Computed values

Within hybrid DFT (HSE06), neutral Zn on the Cd site (ZnCd) (next to 1 S and 3 Se) in Zn<sub>3</sub>CdS<sub>3</sub>Se (space group No. 156) (48-atom cell, chemical potentials of the pure elements) is found to have a defect formation energy of -0.54 eV.
A neutral Mg vacancy (site 2 of 2) in MgZn2O3 (space group Pm) (24-atom cell, from the pure elements) was studied in SCAN+rVV10 (remark: doubtful: it includes the strain energy of another functional's geometry), where its defect formation energy equals 8.67 eV.
A neutral Si vacancy (VSi) in Pd<sub>2</sub>CaGeSi (space group No. 129) (40-atom cell, chemical potentials of the pure elements) was studied in r²SCAN+SOC, where its defect formation energy equals 1.77 eV.
A neutral Ga interstitial in Zr4AuGa (space group P4/mcc) (24-atom cell, from the pure elements) was studied in DFT-LDA (remark: doubtful: it includes the strain energy of another functional's geometry), where its defect formation energy equals 0.38 eV.
Within MACE-MPA-0 (machine-learned potential), a neutral Ni vacancy (VNi) (next to 2 Ni, 3 Sb and 3 Sn) in Sn<sub>2</sub>Ni<sub>3</sub>Sb<sub>2</sub> (space group No. 1) (35-atom cell, chemical potentials of the pure elements) is found to have a defect formation energy of 0.70 eV.
Within DFT (r2SCAN), neutral Zn on the Sc site (ZnSc) in RhZnScO<sub>4</sub> (space group No. 74) (28-atom cell, chemical potentials of the pure elements) is found to have a defect formation energy of 6.25 eV.
A neutral La vacancy (VLa) in MnCu<sub>3</sub>La<sub>2</sub>Ge<sub>4</sub> (space group No. 115) (30-atom cell, chemical potentials of the pure elements) was studied in BEEF-vdW (remark: doubtful: it includes the strain energy of another functional's geometry), where its defect formation energy equals 4.12 eV.
A neutral La vacancy (VLa) in CuLa<sub>2</sub>CsSe<sub>4</sub> (space group No. 63) (32-atom cell, chemical potentials of the pure elements) was studied in MACE-MPA-0 (machine-learned potential), where its defect formation energy equals 6.37 eV.
Within MS2, a neutral H interstitial in RuNiAl12 (space group Amm2) (28-atom cell, from the pure elements) (remark: doubtful: it includes the strain energy of another functional's geometry) is found to have a defect formation energy of 0.65 eV.
Within rVV10, a neutral Ga vacancy in GaGeSe (space group R-3m) (24-atom cell, from the pure elements) is found to have a defect formation energy of 2.37 eV.
Within DFT (PBEsol), the neutral Ba self-interstitial (Ba<sub>i</sub>) in NbBaAs (space group No. 129) (48-atom cell, chemical potentials of the pure elements) is found to have a defect formation energy of 1.93 eV.
Neutral Bi on the Se site (BiSe) (site 5 of 6) in KP<sub>2</sub>BiSe<sub>6</sub> (space group No. 4) (40-atom cell, chemical potentials of the pure elements) was studied in DFT (r2SCAN), where its defect formation energy equals 1.55 eV.
A neutral Ga vacancy (next to 1 Fe, 9 Ga and 1 Mn) in MnFeGa12 (space group Amm2) (28-atom cell, from the pure elements) was studied in hybrid DFT (HSE06) (remark: doubtful: it includes the strain energy of another functional's geometry), where its defect formation energy equals -0.41 eV.
The neutral S self-interstitial (S<sub>i</sub>) in CoS<sub>2</sub>O<sub>6</sub>F<sub>2</sub> (space group No. 147) (33-atom cell, chemical potentials of the pure elements) was studied in rVV10, where its defect formation energy equals 1.71 eV.
Within MACE-MPA-0 (machine-learned potential), the neutral H interstitial (H<sub>i</sub>) in In<sub>2</sub>Sc<sub>2</sub>La<sub>2</sub>O (space group No. 139) (35-atom cell, chemical potentials of the pure elements) is found to have a defect formation energy of -0.67 eV.
Within DFT (PBEsol), a neutral Cd vacancy (VCd) in Zn<sub>2</sub>CdBe<sub>2</sub>Se<sub>5</sub> (space group No. 160) (40-atom cell, chemical potentials of the pure elements) (remark: doubtful) is found to have a defect formation energy of 2.05 eV.